When LiTaO$_3$ (11$\bar{2}$0) (lithium niobate type) covered by Al (111) is calculated with r2SCAN+rVV10 (remark: this method failed its lab check), the W$_{sep}$ is 1.11 J/m², the effective work of adhesion min(W$_{sep}$, 2γ_metal) is 1.11 J/m² and the contact angle (CA) is 85 °.

When Sr$_2$MgPd$_4$Sb$_3$ (strontium magnesium palladium antimonide) in #115 is calculated with r²SCAN, the shear elastic modulus is 20.5 GPa, the Young's modulus of elasticity is 56.6 GPa and the universal anisotropy index (5G_V/G$_R$ + K$_V$/K$_R$ − 6) is 1.0.

We ran r²SCAN on PtIn$_4$ intermetallic in #139 and found that its main component V$_{zz}$ of the EFG tensor at Pt is -1.21 ×10²¹ V/m² and its platinum electric field gradient (EFG) asymmetry parameter is 0.00.

When Cs$_3$Bi$_2$Br$_9$ perovskite is calculated with r2SCAN+SOC, the thermoelectric power of the undoped crystal at 900 K is -238 μV/K.

We ran r2SCAN+SOC on HfCrMn intermetallic in #74 and found that its Hf orbital moment for magnetization along the a axis is 0.011 μ_B, its Mn orbital moment for magnetization along the a axis is -0.006 μ_B, its μ$_{orb}$ of Hf (spins ∥ c) is -0.003 μ_B and its μ$_{orb}$ of Mn (spins ∥ c) is -0.005 μ_B.

When CsAu intermetallic in #63 is calculated with r²SCAN, the main component V$_{zz}$ of the EFG tensor at Au is 18.8 ×10²¹ V/m² and the gold electric field gradient (EFG) asymmetry parameter is 0.65.

When hexagonal Mg$_3$BN$_3$ (10$\bar{1}$2) with a monoclinic ZnV$_2$O$_6$ (10$\bar{1}$) overlayer is calculated with r2SCAN+rVV10, the W$_{sep}$ is 1.62 J/m².

When Ba2NiPt6Si in R-3m is calculated with r²SCAN, the main component V$_{zz}$ of the EFG tensor at Pt is -24.3 ×10²¹ V/m² and the platinum electric field gradient (EFG) asymmetry parameter is 0.94.